HSE06 gives Sr2OSe [P4/nmm] an electronic permittivity of 4.23, a refractive index of 2.06, a birefringence of 0.055, a reflectance below the gap of 0.119 and an electronic polarisability of 12.1 Å³ per formula unit.
r2SCAN gives Ag3SnF7 [Cm] an electronic permittivity of 2.91, an ionic permittivity of 7.14, a refractive index of 1.71, a birefringence of 0.006, a reflectance below the gap of 0.068 and an electronic polarisability of 14.6 Å³ per formula unit.
r²SCAN+rVV10 and HSE06 gives RbFe2Se3 [Cmcm] an electronic permittivity of 6.24, an ionic permittivity of 2.82, a refractive index of 2.50, a birefringence of 0.582, a reflectance below the gap of 0.183 and an electronic polarisability of 23.6 Å³ per formula unit.
r2SCAN predicts that GeSi3 [P-4m2] has an electronic permittivity of 12.3, an ionic permittivity of 0.00, a refractive index of 3.51, a birefringence of 0.001, a reflectance below the gap of 0.310 and an electronic polarisability of 15.6 Å³ per formula unit.
HSE06 gives Cs2Li2GeO4 [P-1] an electronic permittivity of 2.89, a refractive index of 1.70, a birefringence of 0.026, a reflectance below the gap of 0.067 and an electronic polarisability of 13.9 Å³ per formula unit.
r²SCAN+U and HSE06 gives La2NiO3F2 [Cccm] (remark: has imaginary modes) an electronic permittivity of 3.78, a refractive index of 1.94, a birefringence of 0.045, a reflectance below the gap of 0.103, an electronic polarisability of 12.2 Å³ per formula unit and a highest polar longitudinal frequency of 585 cm-1.
HSE06 gives IrSi3P2 [P1] an electronic permittivity of 13.8, a refractive index of 3.72, a birefringence of 0.184, a reflectance below the gap of 0.332 and an electronic polarisability of 19.4 Å³ per formula unit.
HSE06 gives MnScWO6 [P4_2nm] an electronic permittivity of 5.18, a refractive index of 2.28, a birefringence of 0.211, a reflectance below the gap of 0.152 and an electronic polarisability of 14.1 Å³ per formula unit.